rev-vdW-DF2 on r2SCAN+rVV10 geometries run on amorphous SiO2 with one OH group to six Si (modelled as Si36O75H6), one He atom (remark: not checked against measurements; the glass is a bond-switching model) finished: median permeation activation energy EP (5 cells, maximum along the most favorable pathway through the glass, measured from the free gas) = 0.27 eV, overall diffusion barrier along the optimal minimum-energy path (MEP) through the glass, referenced to the lowest-energy site (5-cell median) = 0.32 eV